## Ga<sub>7</sub>As<sub>3</sub>O<sub>18</sub> in P-1
r2SCAN+rVV10 results
net spin moment: 0.00 μ_B/atom

## Zn2VF6 in P42/mnm, (201) surface
r2SCAN+U results
specific surface energy: 0.74 J/m^2

## CrAl<sub>2</sub>C<sub>2</sub> in C2
r2SCAN results
atomic volume: 11.5 Å³/atom

## KAg3Zn2Cl8 in Pmn21
r2SCAN results
enthalpy of formation: -1.19 eV/atom